First-principles data

## Cd2HgSeTe2 (P3m1), -0.75% biaxial strain in the (0001) plane
r²SCAN results
strain normal to the (0001) plane: 0.781 %

## Zr3S4 (zirconium sulfide) (Cmmm, #65), ε_biax = -1.5% in the (100) plane
GGA-PBE results
lattice constant a: 7.484 Å
lattice constant b: 10.04 Å
lattice constant c: 3.610 Å
density: 4.918 g/cm³
mean distance to the nearest neighbour: 2.553 Å
shortest distance from Zr to its first shell of neighbours: 2.511 Å